1. clean (100) surface of TiN, reaction RuO4 → RuO3* + O* at a full inhibitor layer of benzenethiol (bound by PhSH → C6H5S* + ½ H2; 2.8 per nm²), less one molecule per cell,, 1.78 nm² of surface per supercell: optB88-vdW//r2SCAN+rVV10 (remark: not checked against measurements; other bonds change too; the inhibitors move aside, over an unknown barrier) reaction energy from the separated reactants to the adsorbed products -7.00 eV
2. amorphous Si3N4 with 4.3 NH2 and 4.3 NH per 100 Å² of surface, reaction Ru(tmm)(CO)3 → Ru(tmm)(CO)2* + CO (Ru(tmm)(CO)3 = tricarbonyl(trimethylenemethane)ruthenium) at a full inhibitor layer of benzenethiol (bound by PhSH + NH2* → C6H5S* + NH3; 3.4 per nm²), 1.16 nm² of surface per supercell: HSE06-D3(BJ)//r2SCAN+rVV10 (remark: not checked against measurements; its edge-sharing tetrahedra may be unusually reactive; one patch of a glass that a learned potential made; the slab has a lower form) reaction energy from the separated reactants to the adsorbed products 2.50 eV, overall reaction energy, separated reactants to separated products 2.67 eV
3. *Al(CH3)2BrCl → *Al(CH3)2Cl + *Br on Al3Ta(110) (Al-terminated): rev-vdW-DF2 (remark: this method puts whole depositions too far uphill) reaction energy with each species adsorbed separately -0.29 eV
4. clean Co(0001), reaction Hf(NO3)4 → HfN4O12* (with its ring open), 0.84 nm² of surface per supercell: optB88-vdW//r2SCAN+rVV10 (remark: not checked against measurements) ΔE_r for forming the adsorbed products from the non-interacting reactants, with the surface annealed -4.33 eV
5. amorphous SiO2, reaction Si-O + CH3OH → Si-OCH3 + H-O of one molecule with one Si-O bond, lowest found in a search over such bonds: PBE0-D3(BJ) on r2SCAN+rVV10 geometries (remark: the same calculation in r2SCAN+rVV10 missed its lab check on reaction energies; a learned potential made the glass) product-state energy with the free molecule plus empty glass as the zero of energy (negative = more stable) -1.00 eV
6. decomposition of surface-bound BH2Br to surface-bound BHBr and hydrogen adatom on Mo(110): r2SCAN+rVV10//rev-vdW-DF2 (remark: not checked against measurements) reaction energy with each species adsorbed separately -0.07 eV
7. reaction WH2Cp2* + O* → WH2(cyclo[CCHCHCHCH])(Cp)* + OH* on W(110): RPBE//rev-vdW-DF2 (remark: this method puts whole depositions too far uphill) reaction energy with each species adsorbed separately 0.46 eV
8. COOH* → CO* + OH* reaction on silicon-terminated IrSi(011) (axes b < a < c): rev-vdW-DF2 (remark: not checked against measurements) reaction energy with each species adsorbed separately -0.77 eV
9. decomposition of surface-bound CH2CHCH to surface-bound CHCHCH and hydrogen adatom on Cu(111): optB88-vdW//rev-vdW-DF2 (remark: not checked against measurements) reaction energy with each species adsorbed separately 0.48 eV
10. reaction Ta((CH3)3CN)(N(CH3)2)2(NH3)* → Ta((CH3)3CN)(N(CH3)2)2* + NH3* on N-terminated ε-TaN(10-11): RPBE//rev-vdW-DF2 (remark: this method puts whole depositions too far uphill) reaction energy with each species adsorbed separately -1.28 eV
11. adsorbate-free Cu2O(111), etch step HBr(g) → Br (on 1 Cu) + H (on 1 O) (HBr splitting its H-Br bond, starting over Cu and O), simulation box with 1.24 nm² in-plane area: r2SCAN+rVV10 (remark: not checked against measurements; the surface is metastable, as it has a lower form) energy of reaction (infinitely separated reactants to product) -2.07 eV
12. O2* dissociation into 2 O* on the Ni/Si-terminated NiSi(111) surface: RPBE//rev-vdW-DF2 (remark: not checked against measurements) reaction energy with each species adsorbed separately -4.02 eV
13. reaction CoH(tmeda)Cl* + H* → Co(tmeda)Cl* + H2* on Al/Co-terminated CoAl(110), tmeda: tetramethylethylenediamine: rev-vdW-DF2 (remark: this method puts whole depositions too far uphill; the program warned about an electronic state) reaction energy with each species adsorbed separately 1.43 eV
14. amorphous Al2O3 surface bearing 7.2 OH groups per nm², reaction [C6H5O]* + MoO2Cl2 → Cl* + [C6H5O]MoO2Cl at a full inhibitor layer of phenol (bound by phenol + OH* → C6H5O* + H2O; 3.6 per nm²), less one molecule per cell,, 1.11 nm² of surface per supercell: optB88-vdW//r2SCAN+rVV10 (remark: not checked against measurements; one patch of a glass that a learned potential made; the slab has a lower form) reaction energy from the separated reactants to the adsorbed products -0.74 eV, overall reaction energy, separated reactants to separated products 0.62 eV
15. IrHF5* + H* → IrF5* + H2* step on the (111) surface of Ir: rev-vdW-DF2 (remark: this method puts whole depositions too far uphill) reaction energy with each species adsorbed separately 0.35 eV
16. bare Ru(0001), reaction TiBr4 → TiBr3* + Br*, 1.01 nm² cell: RPBE//r2SCAN+rVV10 (remark: not checked against measurements; other bonds change too) reaction energy from the separated reactants to the adsorbed products -1.83 eV
17. fluorinated β-Ga2O3 (010) surface with an F coverage of 11.6 nm⁻², ligand transfer F* + AlCl(CH3)2 → Cl* + AlF(CH3)2, which hands Cl to a top Ga atom (originally bonded to 3 F and 2 O; already with 2 Cl in place of as many F), periodic surface cell, 1.37 nm² in area: ωB97M-V//r2SCAN+rVV10 (remark: not checked against measurements; other bonds change too; the ligand ends on another atom; the surface is metastable, as it has a lower form) overall reaction energy, separated reactants to separated products -0.60 eV, ΔE_des of the gaseous product 1.21 eV
18. reaction cyclo[C(CCH)CCHCHCH]* → cyclo[C(C)CCHCHCH]* + CH* on Al/Ni-terminated NiAl(110): RPBE//rev-vdW-DF2 (remark: not checked against measurements) reaction energy with each species adsorbed separately 0.80 eV
19. Si(100)-(2×1):F with one F per dimer atom, etch step (*Si)SnF3 + F2(g) → *SiF + SnF4(g) (F2 breaking the last Sn-Si back bond; once the site has reacted with 2 F2; Sn in place of the reacting Si atom), simulation box with 1.18 nm² in-plane area: RPBE//r2SCAN+rVV10 (remark: not checked against measurements; may include the relief of strain in an etched pit) overall reaction energy (isolated reactants to isolated products) -6.12 eV
20. amorphous MoO3 with 4.1 OH per nm² (a model of molybdenum's native oxide), reaction O-H* + Ru(EtCp)(NC4H4) → O-Ru(EtCp)* + pyrrole (Ru(EtCp)(NC4H4) = (ethylcyclopentadienyl)(pyrrolyl)ruthenium), 1.46 nm² cell: HSE06-D3(BJ)//r2SCAN+rVV10 (remark: not checked against measurements; one patch of a glass that a learned potential made) overall reaction energy, separated reactants to separated products -0.76 eV
21. the reaction COOH* → CO* + OH* on Si-terminated hexagonal MoSi2(10-11): rev-vdW-DF2 (remark: not checked against measurements; the surface itself rearranges) reaction energy with each species adsorbed separately -0.99 eV
22. amorphous TiO2 with 4.1 OH per nm², reaction O-H* + MoO2Cl2 → O-MoO2Cl* + HCl at a full inhibitor layer of trimethoxy(propyl)silane (bound by Si(nPr)(OMe)3 + H* → SiC5H13O2* + CH4O; 2.0 per nm²), 1.46 nm² cell: HSE06-D3(BJ)//r2SCAN+rVV10 (remark: not checked against measurements; one patch of a glass that a learned potential made) overall reaction energy, separated reactants to separated products -0.56 eV
23. the reaction SiCl3N(CH3)2* → SiCl2N(CH3)2* + Cl* on Si/Ti-terminated C54-TiSi2(131) (axes a < b < c): rev-vdW-DF2 (remark: not checked against measurements) reaction energy with each species adsorbed separately -2.21 eV
24. reaction of adsorbed Mo(NH2)I4 to form adsorbed Mo(HI)(NH)I3 at the molybdenum/nitrogen-terminated (001) face of beta-phase Mo2N: rev-vdW-DF2 (remark: this method puts whole depositions too far uphill; the program warned about an electronic state) reaction energy with each species adsorbed separately 1.70 eV